Computed values

1. Hf3O20Sn7 (space group Cmmm): DFT-HSE06 calculated E_gap 3.37 eV
2. Ag2BiO4 (space group I41/a): DFT-HSE06 calculated E_gap 0.00 eV